Computed values

formula; space group; theory; formation energy [eV/atom]
hexagonal VFeP; P63/mmc, #194; PET-OMat-S (machine-learned potential); -0.47
tetragonal Y3Sc2In2N7; I4/mmm, #139; r2SCAN+D3(BJ); -1.47